Task: estimate the r2SCAN with HSE06 band edges result for the $\mathrm{Mn_{Hf}}$ defect in baddeleyite-type hafnium oxide (remark: such peaks were too low in GaN; this method missed its lab check on levels).
Answer: PL peak position for radiative hole capture by the -2 charge state 1.92 eV

Q: What does LAK on r2SCAN geometries give for an In atom (bonded to 4 O and 1 H; to 6 O without the defect; 1.79 Å from the defect) at an O vacancy holding two H (charge +2; as one H on metal and a hydroxyl; the missing O was bonded to 1 In and 2 Ga; nearest metals In at 1.8 Å, Ga at 1.8 Å, Ga at 2.7 Å, Ga at 2.9 Å and Ga at 3.5 Å) in amorphous In-Ga-O with In:Ga = 3:1 (remark: such values missed their lab check, which had only other elements; a learned potential made the glass)?
A: The ¹¹⁵In C_Q is 283 MHz.

Task: estimate the LAK on r2SCAN geometries result for an O atom (bonded to 2 In and 1 Zn; to 1 In, 1 Ga and 1 Zn without the defect; 2.19 Å from the defect) at an O vacancy (charge +2; the missing O was bonded to 2 In and 1 Zn; nearest metals Zn at 2.0 Å, In at 2.0 Å, In at 2.6 Å, Ga at 3.1 Å and Ga at 3.2 Å) in InGaZnO$_{4}$ quenched into the amorphous state at 270 K ps⁻¹ (remark: such values missed their lab check; a learned potential made the glass).
Answer: oxygen-17 quadrupolar coupling C_Q 5.65 MHz

Task: estimate the r2SCAN+rVV10 result for the reaction HfCl4 → HfCl3* + Cl* at a full inhibitor layer of 3-hexyne (bound by hexyne + H* → C6H11*; 2.8 per nm²), less one molecule per cell, on Cu$_{2}$O(100) with bridging OH at an areal density of 5.6/nm², standing in for copper's native oxide (slab cell with a surface area of 1.43 nm²) (remark: not checked against measurements).
Answer: reaction energy from the separated reactants to the adsorbed products -1.76 eV

Q: What does GGA-PBEsol give for the band of the antisymmetric N-H stretch of NH2 bonded to Hf and Si (one mode per cell) at the reacting site after the step N-H* + HfCl4 → N-HfCl3* + HCl on α-cristobalite SiO2(101) with 4.9 NH2 per nm² (1.6 nm² cell) (remark: one of several forms of this termination; the product may have lower forms)?
A: The mean bond distance of the stretching bonds is 1.030 Å.

Q: What does GGA-PBEsol give for the band of the symmetric B-H stretch of BH2 bonded to Ge and Si (one mode per cell) at the reacting site after the step BH3(g) + H* → BH2* + H2(g) (at a surface Ge atom next to Si) on Si(001)-(2×1):H surface (A$_{cell}$ = 2.4 nm²) (remark: not checked against measurements; the product may have lower forms)?
A: The IR intensity per cell from the dynamic dipole normal to the surface is 2.3 km/mol.

Task: estimate the PBE0-D3(BJ)//ωB97X-D3(BJ) result for the reaction ReO$_{2}$H(g) + e⁻ → Re(O)H⁺(g) + O⁻(g) + e⁻ (remark: not checked against measurements; a ground state's spin is unsure).
Answer: 0 K thermochemical threshold energy 13.95 eV

Q: What does r2SCAN+rVV10//rev-vdW-DF2 give for the surface reaction cyclo[CCHCH$_{2}$CH(O)CHCH](ads) → cyclo[CCHCHCH(O)CHCH](ads) + H(ads) on Ru(10$\bar{1}$5) (remark: the same calculation in rev-vdW-DF2 missed its lab check)?
A: The activation barrier relative to the adsorbed reactant is 0.56 eV.

Q: What does PBEsol ΔSCF on r2SCAN+rVV10 geometries give for an F atom (bonded to Si of the surface; the lower in binding energy of 2 such) of reacted F2 (split into 2 × F (on Si)) on a-Si$_{3}$N$_{4}$ surface at coverages of 4.3 nm⁻² for NH$_{2}$ and 4.3 nm⁻² for NH (θ = 0.86 nm⁻²) (remark: not checked against measurements; one small patch, and a learned potential made the glass; the surface is metastable, as it has a lower form; other products may be lower)?
A: The ΔBE(F 1s) vs. F bonded to F in F$_{2}$(g) is -7.27 eV.

Q: What does r2SCAN+rVV10 give for Ce-alloyed polar Pca2₁ Hf$_{0.5}$Zr$_{0.5}$O$_{2}$ with Ce on 6.25% of cation sites ((001) film, +1% biaxial strain, Hf$_{15}$Zr$_{15}$Ce$_{2}$O$_{64}$ SQS cell, homogeneous polarization switching via Pbcm with O crossing the cation planes)?
A: The average displacement of the anions with respect to the cations is 0.726 Å and the average effective charge carried by an anion during switching is -2.07 e.

Task: estimate the transition-state theory on rev-vdW-DF2//r2SCAN+rVV10 result for the reaction SiH4(g) → SiH3* + H* (dissociative adsorption) at the two atoms of one dimer (bare Si and bare Si) on clean Si(001)-(2×1) surface with a nearby Sn atom in the nearest equivalent top site without a bond to the reaction site (lateral cell area of 2.36 nm²) (remark: r2SCAN+rVV10 missed its lab check on barriers).
Answer: log rate (base 10, s⁻¹ per free site) with the gas at 1 Torr as the initial state, at 400 °C 2.5, log rate (base 10, s⁻¹ per free site) with the gas at 1 Torr as the initial state, at 600 °C 2.6, log rate (base 10, s⁻¹ per free site) with the gas at 1 Torr as the initial state, at 800 °C 2.8, log rate (base 10, s⁻¹ per free site) with the gas at 1 Torr as the initial state, at 1000 °C 2.9, log10 k (s⁻¹) for barrier crossing from the adsorbed state, 400 °C 9.7 and log10 k (s⁻¹) for barrier crossing from the adsorbed state, 600 °C 10.2

Task: estimate the r2SCAN+SOC + Boltzmann transport with a constant mean free path result for orthorhombic zirconium ruthenium phosphide (r²SCAN geometry, b < a < c setting) (remark: not checked against measurements).
Answer: three-axis average of the transverse orbital MR at a field-mean free path product of 100 T nm 1.5 %, three-axis average of the transverse orbital MR at a field-mean free path product of 1000 T nm 42 %, orbital LMR at B × MFP = 100 T nm (mean of three axes) 0.49 % and orbital LMR at B × MFP = 1000 T nm (mean of three axes) 14 %